Computed values

Task: estimate the LAK on r2SCAN geometries result for a Ga atom (bonded to 4 O; 3.42 Å from the defect) at an O vacancy holding one H (charge +1; as H on metal; the missing O was bonded to 1 In and 3 Zn; nearest metals Zn at 1.9 Å, Zn at 1.9 Å, Zn at 2.3 Å, In at 2.4 Å and Ga at 3.6 Å) in a-InGaZnO<sub>4</sub> (cooling rate 270 K/ps) (remark: such values missed their lab check; a learned potential made the glass; the sign means little, as η is near 1).
Answer: gallium-71 quadrupolar coupling C_Q -12.0 MHz